Calculated properties

Q: What does vdW-DF3-opt1 give for a K₂Ti₂O₅(010) slab [C2/m] (7.5 Å film)?
A: The calculated VBM–CBM gap is 3.68 eV.

Q: What does HSE06 give for a tetragonal CsTcO₄(001) slab (13.9 Å film)?
A: The surface energy is 0.10 J m⁻².

Q: What does r²SCAN+SOC give for V(Sb)⁰ (site 3 of 5) in In₅AlAsSb₅ [Cm] (36-atom cell, from the pure elements) (remark: doubtful: it includes the strain energy of another functional's geometry)?
A: The E_form is 3.07 eV.

Q: What does r2SCAN give for a FrLiMgTe₂(100) slab [I-4m2] (11.5 Å film) (remark: doubtful: the cells may differ in a second way, such as a distortion that only some of them made, so their differences needn't come from the stated change)?
A: The electron affinity χ is 2.57 eV.

Q: What does r2SCAN give for a Mg₄ZnGa(110) slab [P4/mmm] (6.9 Å film)?
A: The E_vac − E_F is 3.90 eV.

Q: What does PBEsol give for V(Mn)⁰ in a sheet of MnTeMoO₆ (36-atom cell)?
A: The net μ_spin per cell is 13 μ_B and the largest single-site spin moment (m_max) is 3.889 μ_B.

Task: estimate the r²SCAN+SOC result for BaCu2Sb2 [P4/nmm].
Answer: average DOS within approximately ±0.2 eV of the Fermi level 0.343 states/eV per atom

Q: What does PBEsol give for V₁₅Al [Pm-3m]?
A: The average DOS within approximately ±0.4 eV of the Fermi level is 1.412 states/eV per atom.

Q: What does r2SCAN give for the (100) surface of LaNiCuSi2 [P4/nmm] (8.2 Å film)?
A: The E_vac − E_F is 3.85 eV.

Task: estimate the MGGAC result for the (11-20) surface of Rb2O [R-3m] (8.3 Å film).
Answer: calculated VBM–CBM gap 0.82 eV

Q: What does HSE06 give for V(Al)⁰ (next to 6 Al and 6 Cu) in Ag₂Cu₂Al₃ [R3m] (28-atom cell, from the pure elements) (remark: doubtful: it includes the strain energy of another functional's geometry)?
A: The E_form is 1.37 eV.

Q: What does PET-OMat-S (machine-learned potential) give for CoNi₄Al₅ [C2/m]?
A: The B_0 is 159 GPa.